Calculated properties

At the ωB97X-D3(BJ) level, the transition state of the gas-phase ligand exchange Ni(CH2CHCH2)Cp + AlI3 → NiCpI + Al(CH2CHCH2)I2 (singlet PES, step 1/2) (remark: spin-contaminated) shows a Al-C distance (bond that the reaction forms) of 2.13 Å and a Al-C Mayer bond order (bond that the reaction forms) of 0.66.
At the optB88-vdW//r2SCAN+rVV10 level, the reaction Mo(C6H6)* + H2 → MoH(C6H6)* + H* (with that H on an atom that held the fragment, with further changes of bonds) on amorphous Si3N4 with 4.3 NH2 and 4.3 NH per nm², carrying the product of Mo(C6H6)2 → Mo(C6H6)* + C6H6 (1.16 nm² cell) (remark: not checked against measurements; a lower path may exist; its edge-sharing tetrahedra may be unusually reactive; one patch of a glass that a learned potential made; the precursor's own reaction is doubtful; the slab has a lower form) shows a transition-state energy (relative to the separated reactants) of 1.26 eV.
According to transition-state theory on rev-vdW-DF2//r2SCAN+rVV10, the etch step CH3F(g) → CH3 (on 1 O) + F (on 1 In and 1 Zn) (CH3F breaking its C-F bond) on clean surface of amorphous InGaZnO₄ (simulation cell with a 1.16 nm² cross-section parallel to the surface) (remark: not checked against measurements; one patch of a glass that a learned potential made) has a log10 of the rate of crossing the barrier in s⁻¹ (from the gas at 1 Torr, per free site, 25 °C) of -14.9, a log10 of the rate of crossing the barrier in s⁻¹ (from the gas at 1 Torr, per free site, 250 °C) of -7.8, a log10 of the rate of crossing the barrier in s⁻¹ (from the gas at 1 Torr, per free site, 600 °C) of -3.7, a log10 of the rate constant of crossing the barrier in s⁻¹ (from the adsorbed state, 25 °C) of -14.8, a log10 of the rate constant of crossing the barrier in s⁻¹ (from the adsorbed state, 250 °C) of -3.4 and a log10 of the rate constant of crossing the barrier in s⁻¹ (from the adsorbed state, 600 °C) of 2.7.
At the DFT-PBEsol level, AlN [P63mc] (wurtzite structure, in shear on (11-20) along [0001], other stresses relaxed) shows a true shear stress (at 21% shear strain) of 21.2 GPa and a true shear stress (at 24.5% shear strain) of 23.4 GPa.
According to DFT (r2SCAN), Si-site Al in alpha-quartz O₂Si (defect charge of -1) (remark: such values missed their lab check; the frozen core may make Si's shifts 10 to 20% too large) has an initial-state Si 2p binding-energy shift from the perfect crystal (mean over 4 atoms 3.1 Å from the defect's centre) of -1.34 eV.
According to r2SCAN+rVV10, InMe3 adsorbed on bare α-MoO3(010) (coverage 0.77 per nm², intact) (remark: not checked against measurements; the gap nearly closes, so it's sensitive to the cell and method; at best metastable, as a reacted form is lower in r2SCAN+rVV10) has an adsorption energy (negative if bound) of -0.64 eV.
According to r2SCAN+rVV10, the ligand transfer F* + Ga(CH3)3 → CH3* + GaF(CH3)2, which hands CH3 to a top Hf atom (originally bonded to 5 F and 3 O) on fluorinated m-HfO₂(1̄11), F areal density 18.3 × 10¹⁴ cm⁻² (simulation cell with a 1.31 nm² cross-section parallel to the surface) (remark: the starting site has a lower form; the surface is metastable, as it has a lower form) has a zero-point correction to the activation barrier (from the adsorbed state) of 0.04 eV, a zero-point correction to the transition-state energy (relative to the separated reactants) of 0.08 eV, a zero-point correction to the adsorption energy before reaction of 0.04 eV and a zero-point correction to the reaction energy (from the separated reactants to the separated products) of 0.01 eV.
According to B3LYP-D4/C-PCM with 12 explicit outer waters, [CeF₆]³⁻ in aqueous solution (octahedral, one unpaired electron) has a mean bond length from Ce to F of 2.349 Å, a number of hydrogen bonds donated to the outer waters of 0.00 and a number of hydrogen bonds accepted from the outer waters of 11.
According to optB88-vdW//rev-vdW-DF2, the reaction IrCp(CO)2(g) + 5/6 O3(g) → Ir(s) + 5/6 CpH(g) + 17/6 CO(g) + 5/6 O2(g) (remark: this method missed its lab check, putting depositions too far uphill) has an electronic reaction energy of -0.81 eV, a reaction free energy with each gas at 1 bar (200 °C) of -2.87 eV, a reaction free energy with each gas at 1 bar (300 °C) of -3.26 eV and a reaction free energy with each gas at 1 bar (400 °C) of -3.65 eV.
According to r2SCAN+rVV10, monoclinic (P21/c) Hf0.5Zr0.5O2 with Ca on 3.12% of the cation sites and compensating vacancies on 1.56% of the O sites (clamped to the polar phase's (001) plane at -1% biaxial strain, in its own lowest orientation, one quasi-random Zr16Hf15CaO63 cell) has a monoclinic angle of 98.3 degrees, a volume per cation site of 34.18 Å³ and a mean in-plane stress (positive if tensile) of -5.3 GPa.
At the HSE06 on r2SCAN geometries level, a Ga atom (bonded to 4 O; 3.66 Å from the defect) at an O vacancy holding one H (charge +1; as H on metal; the missing O was bonded to 3 Ga; nearest metals Ga at 1.9 Å, Ga at 2.2 Å, Ga at 2.3 Å, Ga at 3.3 Å and Ga at 3.7 Å) in amorphous Ga2O3 (remark: such values missed their lab check; a learned potential made the glass; the sign means little, as η is near 1) shows a quadrupole coupling C_Q of ⁷¹Ga of 17.5 MHz.
At the ωB97M-V//ωB97X-D3(BJ) level, the dissociative (e,2e) reaction of gas-phase PtO₂ leading to neutral PtO and the O⁺ ion (remark: not checked against measurements; unsure, as CCSD(T) disagrees) shows a thermochemical threshold energy at 0 K of 18.12 eV.
According to DFT (r2SCAN), the 12 O atoms (those within 4 Å of the defect) at interstitial H (charge -1; as H on metal; nearest metals Zn at 1.7 Å, In at 1.8 Å, Zn at 2.6 Å, Ga at 3.2 Å and Zn at 3.2 Å) in a-In–Ga–Zn–O with cation ratio In:Ga:Zn = 1:1:4 (remark: not checked against measurements; a learned potential made the glass; usually not the lowest form at this charge; without the cell's charged background, about 0.2 eV higher per unit of positive charge) has a mean initial-state O 1s binding-energy shift (relative to the same atoms without the defect) of -0.10 eV.
According to LAK on r2SCAN geometries, a Ga atom (bonded to 4 O at 1.83 to 1.90 Å) in a-In–Ga–Zn–O with cation ratio In:Ga:Zn = 2:3:1 (melt-quench model no. 2, without defects) (remark: such values missed their lab check; a learned potential made the glass) has a quadrupole coupling C_Q of ⁷¹Ga of 10.9 MHz.
According to binary-encounter-Bethe (BEB) theory on Hartree-Fock orbitals with an ωB97M-V threshold, gaseous ReO2Cl2 (name: dichlorodioxorhenium) (remark: not checked against measurements; its ionization threshold is unsure; Hartree-Fock's electronic state may differ from DFT's) has a total electron-impact ionization cross section at 10 eV of 0.0250 Å², a total electron-impact ionization cross section at 12 eV of 0.141 Å², a total electron-impact ionization cross section at 15 eV of 0.717 Å², a total electron-impact ionization cross section at 20 eV of 3.05 Å², a total electron-impact ionization cross section at 30 eV of 6.92 Å² and a total electron-impact ionization cross section at 50 eV of 10.5 Å².
At the r2SCAN+rVV10 level, SiHCl₃ adsorbed on bare θ-TaN(0001), ending in Ta (adsorbed as the whole molecule, 1.12 per square nanometre) (remark: the surface is metastable, as it has a lower form; at best metastable, as a reacted form is lower in r2SCAN+rVV10) shows a deformation energy of the surface of 0.11 eV, a deformation energy of the adsorbate of 0.01 eV, an interaction energy of the deformed adsorbate and surface of -0.86 eV, a nonlocal dispersion term of the adsorption energy of -0.52 eV, a zero-point energy change on adsorption of 0.00 eV and a highest harmonic wavenumber of the adsorbate of 2260 cm-1.